Computed values

| crystal | space group | case | functional | wavenumber of the lowest-lying optical phonon at the Brillouin zone centre (negative if imaginary) [cm⁻¹] |
|---|---|---|---|---|
| WMoO6 | P4mm | +1.6% uniaxial strain along [100], other dimensions held | MACE-MPA-0 (machine-learned potential) | -158.0 |